DFT results

With GGA-PBEsol, we obtain for Ti₃Sn [Pm-3n, #223] a formation energy from the elements of -0.35 eV/atom. With TM, we obtain for La4Ge2Br3Cl [Cm] (remark: doubtful: it includes the strain energy of another functional's geometry) a formation energy from the elements of -1.69 eV/atom.